DFT results

With DFT-r2SCAN, we obtain for 2H-CuGaO2 a C33 of 516.3 GPa, a C44 of 32.52 GPa, a Poisson's ratio (Voigt–Reuss–Hill average) of 0.331, a speed of sound (longitudinal, polycrystalline) of 6.466 km/s, a shear sound speed (polycrystalline) of 3.248 km/s and a ΘD (elastic) of 489.3 K.
As measured, TiC (Fm-3m) has a = 4.32 Å and a density of 4.9 g/cm³ (fibre). With DFT-PBE, we obtain for rock-salt TiC a lattice parameter along the a axis of 4.333 Å, a mass density of 4.888 g cm⁻³, an average nearest-neighbor distance of 2.167 Å and a minimum pair distance r_min around Ti sites of 2.167 Å.
With DFT-PBEsol, we obtain for a two-dimensional crystal of I3 Sb1 (under an in-plane biaxial strain of -0.8%) a calculated band-gap energy of 2.2 eV.
With DFT (LDA), we obtain for As3 Cr2 Hg4 I3 (space group Pm, no. 6) (moments aligned ferromagnetically) a magnetization M of 0.7 Bohr magnetons per atom.
Calculations on Ti4CN (space group I-4m2) (+2% uniaxial strain along [100]) with DFT-PBEsol yield a unit-cell edge length c of 8.767 Å, a mass density of 4.678 g cm⁻³, an average nearest-neighbor distance of 2.052 Å, a distance from titanium to the closest atom in its first coordination shell of 2.040 Å, a longest center-to-vertex distance in the Ti coordination polyhedron of 2.129 Å and an average transverse strain of -0.423 %.
With DFT-PBEsol, we obtain for MgLu2In (space group Fm-3m) an atomic volume of 24 Å³/atom.
Calculations on F8 Tl5 V1 (space group R-3m, no. 166) with PBE+U yield an atomic volume of 23 Å³/atom.
Calculations on Mo1 Nb1 (space group Cmmm, no. 65) with RPBE yield an atomic volume of 17 Å³/atom.